{"compound": "AlScSr2Se5", "space_group": "Cmc2_1", "method": "r2SCAN+rVV10", "gap slope with pressure [meV/GPa]": -61.4, "calculated gap slope with log volume [eV]": 2.85, "calculated least direct gap slope with log volume [eV]": 2.43, "hydrostatic bulk modulus [GPa]": 46.4}
{"compound": "FeBiBa2O6", "space_group": "Fm-3m", "method": "r2SCAN+U", "gap slope with pressure [meV/GPa]": 25.5, "calculated gap slope with log volume [eV]": -3.60, "calculated least direct gap slope with log volume [eV]": -3.60, "log moment slope with log volume": 0.02, "hydrostatic bulk modulus [GPa]": 141}
{"compound": "PdSrGeO5", "space_group": "C2/c", "method": "DFT-r2SCAN", "gap slope with pressure [meV/GPa]": 10.4, "calculated gap slope with log volume [eV]": -1.16, "calculated least direct gap slope with log volume [eV]": -1.70, "hydrostatic bulk modulus [GPa]": 111}
{"compound": "TiCa2O4", "space_group": "I4/mmm", "method": "DFT-r2SCAN", "gap slope with pressure [meV/GPa]": 10.2, "calculated gap slope with log volume [eV]": -1.57, "calculated least direct gap slope with log volume [eV]": -1.31, "hydrostatic bulk modulus [GPa]": 155}
{"compound": "vacancy-ordered double perovskite Cs2TeCl6", "method": "r2SCAN+rVV10", "gap slope with pressure [meV/GPa]": -121, "calculated gap slope with log volume [eV]": 1.90, "calculated least direct gap slope with log volume [eV]": 1.16, "hydrostatic bulk modulus [GPa]": 15.8}
{"compound": "BaSbS2F", "space_group": "P-1", "method": "r2SCAN+rVV10", "gap slope with pressure [meV/GPa]": -122, "calculated gap slope with log volume [eV]": 3.43, "calculated least direct gap slope with log volume [eV]": 2.64, "hydrostatic bulk modulus [GPa]": 28.1}
{"compound": "Bi2CaS2F4", "space_group": "I4/mmm", "method": "DFT-r2SCAN", "gap slope with pressure [meV/GPa]": -5.2, "calculated gap slope with log volume [eV]": 0.51, "calculated least direct gap slope with log volume [eV]": 0.79, "hydrostatic bulk modulus [GPa]": 98.2}
{"compound": "Cr3O8", "space_group": "Pnnm", "method": "r2SCAN+U", "gap slope with pressure [meV/GPa]": -13.1, "calculated gap slope with log volume [eV]": 0.32, "calculated least direct gap slope with log volume [eV]": 0.79, "log moment slope with log volume": -0.08, "hydrostatic bulk modulus [GPa]": 24.5}
{"compound": "MgP2", "space_group": "P4_32_12", "method": "DFT-r2SCAN", "gap slope with pressure [meV/GPa]": -22.1, "calculated gap slope with log volume [eV]": 1.29, "calculated least direct gap slope with log volume [eV]": 1.16, "hydrostatic bulk modulus [GPa]": 58.2}
{"compound": "CaEuCN2Br2", "space_group": "Cm", "method": "DFT-r2SCAN", "gap slope with pressure [meV/GPa]": -42.8, "calculated gap slope with log volume [eV]": 1.72, "calculated least direct gap slope with log volume [eV]": 1.64, "log moment slope with log volume": 0.00, "hydrostatic bulk modulus [GPa]": 40.2}
{"compound": "HgCa2As2", "space_group": "Cmc2_1", "method": "r2SCAN+rVV10", "gap slope with pressure [meV/GPa]": 35.6, "calculated gap slope with log volume [eV]": -1.56, "calculated least direct gap slope with log volume [eV]": -1.56, "hydrostatic bulk modulus [GPa]": 43.8}
{"compound": "SnNa2TeO6", "space_group": "P-31c", "method": "DFT-r2SCAN", "gap slope with pressure [meV/GPa]": 58.3, "calculated gap slope with log volume [eV]": -3.54, "calculated least direct gap slope with log volume [eV]": -3.49, "hydrostatic bulk modulus [GPa]": 60.8}
{"compound": "Mo2AgYO8", "space_group": "P-1", "method": "DFT-r2SCAN", "gap slope with pressure [meV/GPa]": -126, "calculated gap slope with log volume [eV]": 7.27, "calculated least direct gap slope with log volume [eV]": 6.75, "hydrostatic bulk modulus [GPa]": 57.5}
{"compound": "SnHf3O8", "space_group": "P2", "method": "DFT-r2SCAN", "gap slope with pressure [meV/GPa]": 43.2, "calculated gap slope with log volume [eV]": -8.06, "calculated least direct gap slope with log volume [eV]": -7.72, "hydrostatic bulk modulus [GPa]": 186}
{"compound": "NaCa2Al2(PO4)2(OH)F4·2H2O", "space_group": "P21/m", "method": "DFT-r2SCAN", "gap slope with pressure [meV/GPa]": 82.5, "calculated gap slope with log volume [eV]": -6.76, "calculated least direct gap slope with log volume [eV]": -6.76, "hydrostatic bulk modulus [GPa]": 82.0}
{"compound": "KNbO8P2", "space_group": "P2_1/c", "method": "DFT-r2SCAN", "gap slope with pressure [meV/GPa]": 49.2, "calculated gap slope with log volume [eV]": -1.51, "calculated least direct gap slope with log volume [eV]": -1.84, "hydrostatic bulk modulus [GPa]": 30.7}